Si6C5Ge (space group Pm, no. 6), substitutional P impurity at the C site (P_C) (site 5 of 5), 20% P-doped by GGA-PBEsol => density of electronic states g(E) within roughly 0.4 eV on either side of the Fermi level 0.158 states/eV per atom
TiTaMoRh (space group F-43m, no. 216) by GGA-PBEsol => density of electronic states g(E) within roughly 0.4 eV on either side of the Fermi level 0.548 states/eV per atom
Sc3GeTe2 (space group C2/c, no. 15), substitutional Sb impurity at the Ge site (Sb_Ge), 1 in every 6 substituted by r²SCAN => density of electronic states g(E) within roughly 0.4 eV on either side of the Fermi level 0.434 states/eV per atom
IrPt6Pd (space group P4/mmm) by SCAN => density of electronic states g(E) within roughly 0.4 eV on either side of the Fermi level 1.396 states/eV per atom
Fe12CoGe3 (space group Pm-3m) by LDA => density of electronic states g(E) within roughly 0.4 eV on either side of the Fermi level 1.178 states/eV per atom, spin polarization ratio near the Fermi energy -0.40 %, largest on-site spin moment 2.374 μ_B
Ni3InSnS2 (space group R-3m), Ge substituting for In, 1 in 4 by r2SCAN+SOC => density of electronic states g(E) within roughly 0.4 eV on either side of the Fermi level 0.468 states/eV per atom
La6In2O (space group Fm-3m), neutral In vacancy, 36-atom cell by GGA-PBEsol => density of electronic states g(E) within roughly 0.4 eV on either side of the Fermi level 1.212 states/eV per atom
ScAlGe (space group P4/nmm), Hf substituting for Sc, 1 in 8 by GGA-PBEsol => density of electronic states g(E) within roughly 0.4 eV on either side of the Fermi level 0.461 states/eV per atom
Nb2Cr3Mo (space group R-3m, no. 166) by HSE => density of electronic states g(E) within roughly 0.4 eV on either side of the Fermi level 0.676 states/eV per atom, mixing energy relative to NbCr2 and NbMo2 in the Fd-3m structure 24.47 meV/atom
CrTi2ZrN4 (space group P4/mmm, no. 123), neutral vacant Zr site (Va_Zr), periodic cell with 32 atoms by r²SCAN => density of electronic states g(E) within roughly 0.4 eV on either side of the Fermi level 0.377 states/eV per atom, spin polarization ratio near the Fermi energy 10.05 %, largest on-site spin moment 2.604 μ_B
NbPd14Zn (space group P4/mmm, no. 123) by optB88-vdW => density of electronic states g(E) within roughly 0.4 eV on either side of the Fermi level 1.006 states/eV per atom
Ti5InGa2 (space group I4/mcm) by r2SCAN+D3(BJ)-ATM => density of electronic states g(E) within roughly 0.4 eV on either side of the Fermi level 1.178 states/eV per atom